{"formula": "bare (110) surface of rutile SnO2", "case": "etch step *SnBr2 + HBr(g) → *SnBr2-Br + H (on 1 O) (HBr splitting its H-Br bond; once the site has reacted with 2 HBr), simulation box with 1.29 nm² in-plane area", "xc": "r2SCAN+rVV10", "remark": "a surface atom is also pulled from its site; other bonds change too; sensitive to the slab's thickness; the product isn't quite the equation's", "zero-point term in the energy of reaction, referenced to the separated reactants [eV]": 0.14}
{"formula": "diamond (110) face with all other surface sites capped by H atoms", "case": "reaction CH3* + H* → CH4(g) (recombinative desorption) at two bonded surface atoms (C-CH3 and C-H), slab model with a 1.07 nm² lateral cell", "xc": "r2SCAN+rVV10", "zero-point vibrational energy (ZPVE) correction to the reaction energy for forming the separated products [eV]": -0.24}
{"formula": "hydroxylated m-HfO2(-111) with 2.3 terminal OH, 2.3 bridging OH and 2.3 H2O per nm²", "case": "reaction O-H* + Si2Cl6 → O-Si(SiCl3)Cl2* + HCl (first ligand exchange; SiCl3 = trichlorosilyl), simulation box cross-sectional area: 1.31 nm2", "xc": "r2SCAN+rVV10", "remark": "other bonds change too", "zero-point energy correction to the reaction energy (separated reactants to separated products) [eV]": -0.12}
{"formula": "stepped silicon (001)-(2×1) surface, rebonded SB edge structure, all other surface sites capped by H", "case": "reaction Cl* + H* → HCl(g) (recombinative desorption) at the two atoms of the upper terrace's last dimer (Si-Cl and Ge-H), slab model with a 4.73 nm² lateral cell", "xc": "r2SCAN+rVV10", "zero-point vibrational energy (ZPVE) correction to the reaction energy for forming the separated products [eV]": -0.07}
{"formula": "OH-covered amorphous SiO2 (4.1 nm⁻²)", "case": "etch step (*O)2SiF2 + HF(g) + NH3(g) → (*O)SiF3 + *OH + NH3(g) (HF breaking the Si-O back bond, with NH3 as the proton's relay), site with one Si atom initially bonded to two F (1.58, 1.58 Å) and two O (1.59, 1.61 Å), 1.45 nm² surface cell", "xc": "r2SCAN+rVV10", "remark": "one patch of a glass that a learned potential made; one site of one small amorphous model; the reference surface relaxed to a lower form; the surface is metastable, as it has a lower form", "zero-point energy correction to the reaction energy, from separated reactants to separated products [eV]": 0.09}
{"formula": "α-Al2O3(0001) with no adsorbates", "case": "reaction AlMe2* → AlMe* + Me* (further dissociation; following AlMe3 → AlMe2* + Me*; the grafted Al is bonded to three O of the surface), slab model with a 1.37 nm² lateral cell", "xc": "r2SCAN+rVV10", "remark": "other bonds change too", "zero-point vibrational contribution to the energy of reaction [eV]": 0.01}
{"formula": "Si(100)(2×1)-F, one F atop each dimer atom", "case": "etch step (*Si)2(*SiF)GeF + F(g) → (*Si)(*SiF)GeF2 + *Si• (F• breaking the Ge-Si back bond, from the Ge side; Ge in place of the reacting Si atom), periodic surface cell, 1.18 nm² in area", "xc": "r2SCAN+rVV10", "remark": "its electronic state is in doubt", "zero-point correction to ΔE_r, infinitely separated reactants to product [eV]": 0.04}
{"formula": "bare Ge(100), with buckled dimers (p(2×2))", "case": "reaction InMe3 → InMe2* + Me* (dissociative adsorption), 1.28 nm² cell", "xc": "r2SCAN+rVV10", "change in the product's energy relative to the separated reactants on including ZPE [eV]": 0.08}
{"formula": "clean InN(000-1) with a 2×2 In-adatom reconstruction", "case": "reaction H2O(g) → OH* + H* (dissociative adsorption; OH goes to the In adatom and H to the N rest atom) at an adatom and the nearest rest atom (bare In and bare N), slab model with a 1.30 nm² lateral cell", "xc": "r2SCAN+rVV10", "change in the product's energy relative to the separated reactants on including ZPE [eV]": 0.08}